DFT results

We ran DFT-r2SCAN on monoclinic MgZnHg4Se4Te2 [Cm, No. 8] and found that its mean bond length at the Zn site for 4-fold coordination is 2.541 Å and its mean bond length at the Hg site for 4-fold coordination is 2.741 Å.
When triclinic ZnCd3P8 [P1, No. 1] is calculated with DFT-r2SCAN, the mean bond length at the Zn site for 4-fold coordination is 2.426 Å.
We ran DFT-r2SCAN on monoclinic ZnHgSe2 [Cm, No. 8] and found that its mean bond length at the Zn site for 4-fold coordination is 2.466 Å.
We ran DFT-r2SCAN on monoclinic Cs2Na2MgZnO4 [C2, No. 5] and found that its mean bond length at the Zn site for 4-fold coordination is 2.024 Å and its mean bond length at the Mg site for 4-fold coordination is 2.001 Å.
We ran DFT-HSE06 on monoclinic Zn4SSe2Te [Cm, No. 8] and found that its mean bond length at the Zn site for 4-fold coordination is 2.490 Å.
When monoclinic Cd4Zn2Se5Te [Cm, No. 8] is calculated with DFT-HSE06, the mean bond length at the Zn site for 4-fold coordination is 2.556 Å.
We ran DFT-r2SCAN on MgZn3S2Se2 [Pm] and found that its mean bond length at the Zn site for 4-fold coordination is 2.408 Å.